At the PET-OMat-S (machine-learned potential) level, Co4Zn (I4/m) shows a K_0 of 172 GPa.
At the r²SCAN+D3(BJ)-ATM level, SrSc2O4 (Cmcm) (remark: doubtful: it includes the strain energy of another functional's geometry) shows a formation energy per atom of -3.68 eV per atom.
At the SevenNet-0 (machine-learned potential) level, Cs6AgAuO2 (P-6m2) shows a formation energy per atom of -0.66 eV per atom.
According to r2SCAN, Sr2Au3Ge (R-3m) (+0.75% biaxial strain in the (0001) plane) has a density of states within about 0.2 eV of the Fermi energy of 0.383 states/eV per atom, an elastic strain energy of 1.039 meV/atom and a mean biaxial stress (tension positive) of 0.875 GPa.
At the HSE06 level, Mn3FeNi2 (P4/mmm) (remark: doubtful: it relaxed to a cell whose proportions differ from the given one's by over 8%) shows a calculated E_gap of 0.00 eV.
At the PET-OMat-S (machine-learned potential) level, InTi2C (R3m) (remark: without LO-TO splitting) shows a highest Γ-point phonon frequency of 631 cm⁻¹.
At the optB88-vdW level, Ag2ThBr6 (P-31m) (remark: doubtful) shows a hole conductivity effective mass (directional harmonic mean) of 1.246 mₑ.
At the r²SCAN+SOC level, dinickel boride (Ni2B) (I4/mcm) (pressurized to 8 GPa) shows a density of states within about 0.2 eV of the Fermi energy of 0.566 states/eV per atom.
At the PET-OMAD-S (machine-learned potential) level, BaPbSSe (R3m) shows a K_0 of 45 GPa.
At the LDA level, Zr3Co2In3 (P-62m) (remark: doubtful: it includes the strain energy of another functional's geometry) shows a formation energy per atom of -0.43 eV per atom.
At the PBEsol level, Mg2KGaS4 (I-42m) (remark: doubtful) shows a hole conductivity effective mass (directional harmonic mean) of 1.118 mₑ.
According to MS1, Nb2ZnGa5 (Cmmm) has a V/N of 15.5 Å3/atom.